DFT results

CuGd2RbSeS3 (Cmcm, #63) by r2SCAN meta-GGA -> NN Cu–S separation 2.33 Å, NN Cu–Se separation 2.45 Å, NN Gd–S separation 2.75 Å, NN Rb–Se separation 3.28 Å
LaYMgZn intermetallic (F-43m, #216) by r2SCAN meta-GGA -> NN La–Zn separation 3.27 Å, NN Y–Mg separation 3.27 Å
NbCo4Al5 intermetallic (P4/mmm, #123) by r2SCAN meta-GGA -> NN Co–Al separation 2.44 Å, minimum Nb–Nb interatomic distance 2.84 Å
ZrZnIn intermetallic (Amm2, #38) by r2SCAN meta-GGA -> NN Zn–In separation 2.85 Å, NN Zr–Zn separation 2.87 Å, NN Zr–In separation 2.98 Å
Na5Cd3F12 (P-62m) by r2SCAN meta-GGA -> NN Cd–F separation 2.13 Å, NN Na–F separation 2.23 Å
vanadium cobalt boride (V2Co3B2) (Cmmm, #65) by r2SCAN meta-GGA -> minimum B–B interatomic distance 1.74 Å, NN Co–B separation 2.17 Å, NN V–B separation 2.22 Å, minimum Co–Co interatomic distance 2.44 Å
C13H12N2O5 (P-1, #2) by r2SCAN+rVV10 -> NN C–H separation 1.08 Å, NN C–O separation 1.21 Å, NN O–N separation 1.21 Å, minimum C–C interatomic distance 1.35 Å, NN C–N separation 1.37 Å
Sc3Ir (Immm) by r2SCAN meta-GGA -> NN Sc–Ir separation 2.66 Å
SrMg2IrZn intermetallic (P4/mmm, #123) by r2SCAN meta-GGA -> NN Ir–Zn separation 2.47 Å, NN Mg–Ir separation 2.49 Å, NN Sr–Mg separation 3.50 Å
cesium gadolinium scandium selenide (Cs2GdScSe4) (P-3m1, #164) by r2SCAN+rVV10 -> NN Sc–Se separation 2.78 Å, NN Gd–Se separation 2.88 Å, NN Cs–Se separation 3.54 Å
C10H10N4OS (P-1, #2) by r2SCAN+rVV10 -> NN H–O separation 0.99 Å, NN H–N separation 1.03 Å, NN C–H separation 1.08 Å, NN C–N separation 1.29 Å, NN C–O separation 1.34 Å, minimum N–N interatomic distance 1.36 Å
yttrium manganese carbide (Y11Mn12C18) (I-43m, #217) by r2SCAN meta-GGA -> minimum C–C interatomic distance 1.40 Å, NN Mn–C separation 1.86 Å, NN Y–C separation 2.52 Å, NN Y–Mn separation 2.98 Å
MgNa2SiO4 (Pna21, #33) by r2SCAN meta-GGA -> NN Si–O separation 1.64 Å, NN Mg–O separation 1.93 Å, NN Na–O separation 2.25 Å
Sc4P2Se (R-3m, #166) by r2SCAN meta-GGA -> NN Sc–P separation 2.60 Å, NN Sc–Se separation 2.77 Å
strontium magnesium gallium germanide (SrMgGaGe2) (I-4m2, #119) by r2SCAN meta-GGA -> NN Ga–Ge separation 2.71 Å, NN Mg–Ge separation 2.71 Å, NN Sr–Ge separation 3.35 Å
EuGaAl3 (I4mm) by r2SCAN meta-GGA -> NN Ga–Al separation 2.50 Å, NN Eu–Ga separation 3.28 Å